DFT results

Crystal, Space group, Theory, Remark, ΔEf [eV/atom]
Cd₇S₄Se₃, No. 160, GGA-PBEsol, -, -0.6
CoPtSi2, P4/mmm, PET-OMat-S (machine-learned potential), doubtful: it relaxed to a cell whose proportions differ from the given one's by over 8%, -0.3
FeCrAsO₅, No. 15, PBE+U, -, -1.9
SnPtS₄, No. 156, LDA, -, -0.5